Calculated properties

crystal; space group; method; energy width of the hyperbolic regime [eV]; metric chroma (C*); perceptual lightness L*; red–green coordinate a*; b* component in CIE L*a*b* color space; lowest plasma energy ħω_p over all polarisations [eV]
UNi2Si2 (uranium nickel silicide); I4/mmm; r2SCAN; 0.00; 12; 75; -1; 12; 2.49
Li3Al; Pm-3m; r2SCAN; 0.00; 1; 95; 0.00; 1; 7.19